Calculated properties

r²SCAN+rVV10 gives the reaction [C2H5O]* + Ru(tmm)(CO)3 → [C2H5O]Ru(tmm)(CO)2* + CO (Ru(tmm)(CO)3 = tricarbonyl(trimethylenemethane)ruthenium) at a full inhibitor layer of ethanol (bound by EtOH + OH* → C2H5O* + H2O; 5.4 per nm²) on a-Al2O3 with an OH site density of 7.2 sites/nm² (1.11 nm² cell) (remark: one patch of a glass that a learned potential made; the slab has a lower form) a Bader charge on the reacting O atom in the transition state of -1.39 e, a Bader charge on the reacting Ru atom in the transition state of 0.81 e and a Bader charge on the reacting C atom in the transition state of 1.18 e.
r²SCAN+rVV10 predicts that a nonpolar o-phase (Pbcn) HfO2 (111) film with 5 layers of metal ions and vacuum on both sides (indexed on a 4.9 × 5.7 × 5.2 Å cell, with 2 × (O replaced by NH) on each face per 48 Å² cell) (remark: not checked against measurements; it may have no barrier to the lower form; sensitive to the arrangement of H; only metastable) has a mean QTAIM charge of the cations in cation plane 1 from the surface with the higher vacuum level of 2.55 e, a mean QTAIM charge of the cations in cation plane 2 from the surface with the higher vacuum level of 2.66 e, a mean QTAIM charge of the cations in cation plane 3 from the surface with the higher vacuum level of 2.67 e, a mean QTAIM charge of the cations in cation plane 4 from the surface with the higher vacuum level of 2.63 e and a mean QTAIM charge of the cations in cation plane 5 from the surface with the higher vacuum level of 2.60 e.
scalar-relativistic MP2 gives a neutral Al atom interacting with a neutral P atom in vacuum (lowest electronic state found, head-on collision, by centre-of-mass energy) (remark: not checked against measurements) a classical turning point at 1 eV of 1.669 Å, a classical turning point at 3 eV of 1.578 Å, a classical turning point at 10 eV of 1.394 Å, a classical turning point at 30 eV of 1.142 Å, a classical turning point at 100 eV of 0.832 Å and a classical turning point at 300 eV of 0.605 Å.
DFT (PBEsol) gives MoSi2 in I4/mmm (C11b structure, in shear on (013) along [100], other stresses relaxed) a true shear stress at a shear strain of 1.4% of 2.86 GPa, a true shear stress at a shear strain of 3.5% of 7.10 GPa, a true shear stress at a shear strain of 7% of 13.8 GPa, a true shear stress at a shear strain of 10.5% of 19.9 GPa, a true shear stress at a shear strain of 14% of 24.8 GPa and a true shear stress at a shear strain of 17.5% of 28.3 GPa.
transition-state theory on r²SCAN+rVV10 gives the reaction N-H* + Hf(MeCp)2Me(OMe) → N-Hf(MeCp)2Me* + MeOH (Hf(MeCp)2Me(OMe) = methoxo(methyl)bis(methylcyclopentadienyl)hafnium) on amorphous Si3N4 surface with 4.3 NH2 nm⁻² and 4.3 NH nm⁻² (1.16 nm² cell, gas at 10 Pa) (remark: this method missed its lab check on sticking probabilities; its edge-sharing tetrahedra may be unusually reactive; one patch of a glass that a learned potential made; the slab has a lower form) an Arrhenius activation energy of the reaction from the adsorbed state at 250 °C of 0.90 eV, a lg(A/s⁻¹) for the forward reaction of the adsorbed reactant, T = 250 °C of 10.8, a log10 of the first-order rate constant for reaction of the adsorbed species, in s⁻¹, at 250 °C of 2.1, a common logarithm of the rate coefficient for the reverse process (per second) at 250 °C of 10.5 and a log10 of the reaction probability at 250 °C of -8.6.
ωB97M-V//ωB97X-D3(BJ) gives gaseous V(OMe)3 (name: trimethoxovanadium) a cation relaxation energy (E_relaxed − E_neutral geometry) of -0.92 eV.
DD-RSH-CAM predicts that W_Hf in 1T-HfS2 in #164 has a W–S nearest-neighbour bond length for charge -1 of 2.50 Å and a W displacement from the ideal lattice site, charge state -1 of 0.00 Å.
r²SCAN on HSE06 geometries predicts that Si_Zr in monoclinic ZrO2 (charge +1, spin 1/2, about C1 symmetry, nucleus: Zr with 7 O at 2.08 to 2.19 Å, 2.08 Å from the atom with the most spin) has an e²qQ/h (⁹¹Zr) of -38.4 MHz and an integrated spin magnetization in the atom's Voronoi volume of -0.020 electrons.
PBE0-D3(BJ) gives the gas-phase reaction SnH3(NHtBu) → SnH3(NH2) + Me2C=CH2 (remark: not checked against measurements) an enthalpy change of the reaction at 298 K of 67.7 kJ mol⁻¹ and an entropy change of the reaction at 298 K and 1 bar of 178 J/(mol K).
DD-PBE0 on HSE06 geometries gives P_O in B1 MgO (charge +2, spin 1/2, about C2 symmetry, nucleus: Mg with 5 O at 1.93 to 2.18 Å and 1 P at 2.41 Å, 2.41 Å from the atom with the most spin, mean of 2 alike) (remark: this charge is never the stable one; the isotropic part lacks core polarization) an A_iso(²⁵Mg) of -9.50 MHz and a ²⁵Mg axial hyperfine parameter b (A∥ = a + 2b) of -2.08 MHz.
r2SCAN meta-GGA gives CrB-type NiB (remark: not checked against measurements) a Ni s-state weight in the summed PDOS at E_F of 1 %, a PDOS_Ni-p(E_F)/ΣPDOS(E_F) of 2 %, a Ni d contribution to the projected density of states at the Fermi level of 63 %, a B s-state weight in the summed PDOS at E_F of 4 % and a PDOS_B-p(E_F)/ΣPDOS(E_F) of 30 %.
rev-vdW-DF2//r²SCAN+rVV10 gives the etch step (*Ge)2(*SiCl)GeCl + HCl(g) → (*Ge)2GeCl2 + *SiHCl (HCl breaking the Ge-Si dimer bond) on Cl-terminated Si0.5Ge0.5(100)-(2×1) with one Cl per dimer atom (at the Ge that starts bonded to Cl at 2.16, Ge at 2.44, Ge at 2.45 and Si at 2.47 Å, whose 2.47 Å bond breaks, 1.22 nm² cell) (remark: r2SCAN+rVV10 missed its lab check on barriers; one random arrangement of the alloy) an E(TS) − E(adsorbed reactants) of 1.49 eV, a relative TS energy (separated reactants = 0) of 1.33 eV, a reverse barrier of 1.21 eV and an overall forward barrier (maximum energy rise between any two states in reaction order) of 1.49 eV.